{"formula": "HfO2:La,H (P21/c monoclinic) with 3.12% cation-site La and 1.56% anion-site H", "case": "zero pressure, one Hf31LaO63H SQS", "xc": "r2SCAN", "remark": "not checked against measurements", "tr(ε∞)/3": 4.56}
{"formula": "lanthanum–yttrium co-doped tetragonal HfO2 (P42/nmc), on 3.12% and 3.12% of cation sites respectively, with 1.56% of O sites vacant as compensation", "case": "zero pressure, one Hf30LaYO63 SQS", "xc": "LDA", "remark": "not checked against measurements; the tetragonal cell is distorted, and is tetragonal only on average", "tr(ε∞)/3": 5.14}